At the hybrid DFT (HSE06) level, Fe substituting for Mn in KMnF3 [Pnma] (1 in 8) (remark: not the ground state) shows a substitutional energy of 1.0 eV.

At the DFT-PBEsol level, Na₃BrI₂ [I4/mmm, #139] shows a lowest optical-branch frequency at the BZ center (negative for an imaginary mode) of 34.34 cm-1, an average electronic part of the relative permittivity of 3.298, a zero-frequency electronic refractive index (directional average) of 1.816 and an optical birefringence (extraordinary minus ordinary) of -0.009.

When HgS (α (cinnabar, hexagonal), P3121) is measured, the band gap is 2.0 eV. According to rev-vdW-DF2, mercuric sulfide (HgS) [Pnma, #62] has a computed electronic band gap of 1.3 eV.

At the PET-OMat-S (machine-learned potential) level, a ruthenium atom occupying an iron lattice site (next to 8 Co and 6 Fe) in Fe₆Co₅Pt [P3̄m1, #164] (1 out of 18) shows a substitutional energy of 0.8 eV.

At the DFT (r2SCAN) level, a (101)-oriented film of Ca₃W₂N₆ (~8 Å thick, indexed on the ordered crystal's axes, outermost N replaced by P) shows an electron affinity (EA) of 4.2 eV.

At the DFT (LDA) level, a lead atom occupying an indium lattice site in Zr₃ZnIn₂ [P4/mmm, #123] (1 out of 18) (remark: doubtful: it includes the strain energy of another functional's geometry) shows a substitutional energy of 0.4 eV.

At the DFT (r2SCAN) level, the (010) surface of Pd5NiGeSi2 [Amm2] (5.6 Å film) shows an average nearest-neighbor distance of 2.354 Å, a film thickness measured between the outermost atomic centers of 3.939 Å and a min. internuclear distance of 2.306 Å.

According to rVV10, a sheet of TaMoS3Se [Cm] (2 layers) has a cleaving energy of 0.5 J/m^2.